DFT results

CsSmGeS4 (P212121, #19) by r²SCAN+rVV10 and r²SCAN -> Fröhlich coupling constant α for electrons 3.71, e⁻ polaron binding energy 93 meV, mean LO phonon frequency ω_LO 24 meV
barium yttrium fluoride (Ba2YF7) (P21/c, #14) by r²SCAN -> largest phonon frequency in the Brillouin zone 454 1/cm, highest LO phonon frequency at Γ 454 1/cm, centroid of the phonon DOS 215 1/cm, Θ_D from the first moment of the phonon DOS 412 K, max. phononic bandgap width 0 1/cm, vibrational zero-point energy 39.9 meV per atom